First-principles data

PET-OMAD-S (machine-learned potential) gives In2PSb [C2/m] a cell volume per atom of 24 Å³ per atom.